r2SCAN meta-GGA predicts that LaZr2Ag in P4mm has a CIE 1976 lightness of 83, a CIELAB red-green coordinate a* of -2, a b* coordinate in CIELAB colour space of 5 and a colour coordinate C* (CIELAB) of 6.
r2SCAN meta-GGA gives Sr2ZnAl in Amm2 a CIE 1976 lightness of 72, a CIELAB red-green coordinate a* of 10, a b* coordinate in CIELAB colour space of -7 and a colour coordinate C* (CIELAB) of 12.
r2SCAN meta-GGA predicts that hexagonal Ba₂CaAg₆ in P6/mmm has a CIE 1976 lightness of 82, a CIELAB red-green coordinate a* of -2, a b* coordinate in CIELAB colour space of 5 and a colour coordinate C* (CIELAB) of 5.
r2SCAN meta-GGA gives Y2AuGe in P21/m a CIE 1976 lightness of 75, a CIELAB red-green coordinate a* of -1, a b* coordinate in CIELAB colour space of 7 and a colour coordinate C* (CIELAB) of 7.
r2SCAN meta-GGA gives hexagonal Zr₅Pb₃ in P6₃/mcm a CIE 1976 lightness of 77, a CIELAB red-green coordinate a* of -2, a b* coordinate in CIELAB colour space of 8 and a colour coordinate C* (CIELAB) of 8.
r2SCAN meta-GGA predicts that tetragonal Sc₂Rh₅AgB₂ in P4/mbm has a CIE 1976 lightness of 79, a CIELAB red-green coordinate a* of 1, a b* coordinate in CIELAB colour space of 4 and a colour coordinate C* (CIELAB) of 4.
r2SCAN meta-GGA gives tetragonal ScTi₂AuN in P4/mmm a CIE 1976 lightness of 77, a CIELAB red-green coordinate a* of -1, a b* coordinate in CIELAB colour space of 0.00 and a colour coordinate C* (CIELAB) of 1.
r2SCAN meta-GGA predicts that rhombohedral PdPt₂Ag in R3̄m has a CIE 1976 lightness of 85, a CIELAB red-green coordinate a* of 1, a b* coordinate in CIELAB colour space of 4 and a colour coordinate C* (CIELAB) of 4.
r2SCAN meta-GGA predicts that monoclinic Ti₅S₂ in C2/c has a CIE 1976 lightness of 80, a CIELAB red-green coordinate a* of 0.00, a b* coordinate in CIELAB colour space of 3 and a colour coordinate C* (CIELAB) of 3.
r2SCAN meta-GGA predicts that monoclinic Ta₂TeSe₂ in P2₁/m has a CIE 1976 lightness of 66, a CIELAB red-green coordinate a* of -1, a b* coordinate in CIELAB colour space of -3 and a colour coordinate C* (CIELAB) of 3.
r2SCAN meta-GGA gives tetragonal Sc₂HfCu in P4/mmm a CIE 1976 lightness of 76, a CIELAB red-green coordinate a* of 4, a b* coordinate in CIELAB colour space of 5 and a colour coordinate C* (CIELAB) of 6.
r2SCAN meta-GGA predicts that Ca6Mg2O in Fm-3m has a CIE 1976 lightness of 83, a CIELAB red-green coordinate a* of -4, a b* coordinate in CIELAB colour space of 3 and a colour coordinate C* (CIELAB) of 5.